[MS2] InGa4AlSb6 (P3m1, trigonal) (remark: doubtful: it includes the strain energy of another functional's geometry): enthalpy of formation = -0.12 eV/atom
[r²SCAN] KScPb2O6 (Amm2, orthorhombic): enthalpy of formation = -1.63 eV/atom